Simulation summary

orthorhombic Al2SiO5 (Cmcm), at the lattice parameters of Al2TiO5
functional: r²SCAN
effective mass of electrons: 0.38 m_0

monoclinic C10H4F3NO2S (P21/c)
functional: HSE06+D3(BJ)
effective mass of electrons: 8.85 m_0